Simulation summary

Si dangling bond (backed by three C) with added OH near the interface of nitrided SiO2 on the polar faces of 4H-SiC, d = 0.7 Å into 4H-SiC, interface 1, 4H-SiC (0001) (Si face)/nitrided SiO<sub>2</sub> / HSE06 hybrid DFT (remark: one site in one model; the site was built around H, so may be tight; a lower structure may be missing; its depth differs with its charge; not checked against measurements) / passivation reaction energy (negative if exothermic) exchanging atoms with O2 molecules and H2 molecules (Fermi level at mid-gap of 4H-SiC): -4.94 eV / passivation reaction energy (negative if exothermic) from H<sub>2</sub>O, releasing 1/2 H<sub>2</sub>, Fermi level at mid-gap of 4H-SiC: -2.32 eV